Simulation summary

Ba2Ni3Ge2 (space group Pmma) by r2SCAN meta-GGA → electronic density of states at the Fermi level N(EF) 0.61 per eV per atom
Fe1 Mn1 Zn2 (space group Cmmm) by r2SCAN meta-GGA → enthalpy of formation -0.04 eV/atom
MgHfRhIr (space group F-43m) by r2SCAN meta-GGA → bare intraband plasma frequency ħω_p 2.57 eV, lowest plasmon energy 16.29 eV, localised surface plasmon Q factor (−ε1/ε2) for 633 nm light 0.57, solar absorptance of an opaque sample 40 %, luminous transmittance of a 10 nm thick film 36 %, mean imaginary part of the interband dielectric function from 800 to 2500 nm 58
Cu1 Ga1 Ta4 (space group I422) by r2SCAN meta-GGA → Cu–Ga nearest-neighbor distance 2.51 Å, Ta–Cu nearest-neighbor distance 2.67 Å